We ran PET-OMat-S (machine-learned potential) on Au₂SeSiSrTe₃ (P1) and found that its volume per atom is 32.1 Å³ per atom. We ran AM05 on the (112̄0) face of BiC₂GeHf₄ (P6̄m2) (slab thickness = 6.7 Å) and found that its workfunction is 3.21 eV. We ran MS1 on RbTlS (C2/m) and found that its calculated band gap E_g is 1.69 eV. We ran AM05 on Ba substituting for Rb in RbICl (P-1) (1 in 10) (remark: doubtful: it includes the strain energy of another functional's geometry) and found that its substitutional energy is -1.64 eV.